First-principles data

Formula	Space group	Theory	Result	experiment
orthorhombic AlScN<sub>2</sub>	Pmc2<sub>1</sub>, no. 26	r2SCAN	average Sc vibrational frequency ω<sub>av</sub> 298 cm^-1; average Al vibrational frequency ω<sub>av</sub> 403 cm^-1; average N vibrational frequency ω<sub>av</sub> 547 cm^-1	-
karrooite (MgTi2O5)	Cmcm	HSE06	clamped-ion dielectric permittivity ε(∞) 4.30; refractive index (RI) 2.07; refractive index anisotropy (Δn) 0.108; below-bandgap Fresnel reflectance 0.122; electronic polarizability α<sub>e</sub> 11.3 Å³ per formula unit	refractive index 2.11 (at 589 nm, least principal value)